Simulation summary

InGa2Al4N7 [R3m, rhombohedral] by r2SCAN meta-GGA => enthalpy of formation -1.1 eV/atom
C6H4S4 [P-1, triclinic], pressurized to 4 GPa by HSE06+D3(BJ) => calculated E_g^dir 2.202 eV